First-principles data

With scalar-relativistic LDA, we obtain for an isolated pair of neutral Ru and Pt atoms (lowest electronic state found, classical scattering by the repulsive part of the potential, by centre-of-mass energy) (remark: not checked against measurements) a momentum-transfer cross section (at 100 eV) of 4.90 Å², a momentum-transfer cross section (at 300 eV) of 3.35 Å², a momentum-transfer cross section (at 1000 eV) of 2.01 Å² and a momentum-transfer cross section (at 3000 eV) of 1.14 Å². With rev-vdW-DF2, we obtain for adsorbed HCN on Al/Rh-terminated RhAl(110) (remark: this method missed its lab check) an adsorption energy (negative if bound) of -1.32 eV and a formation energy (against CH4(g), NH3(g) and H2(g)) of 1.89 eV. With HSE06, we obtain for the N_Se defect in freestanding single-layer 2H-WSe₂ at −2% biaxial strain a most stable charge with Fermi level in mid gap of -1 e, a highest stable charge of 0.00 e and a lowest stable charge of -1 e. With ωB97M-V//ωB97X-D3(BJ), we obtain for gaseous SbMe2(SMe) (name: (methanethiolato)dimethylantimony) a change in the cation's energy on relaxing from the neutral's geometry of -0.52 eV.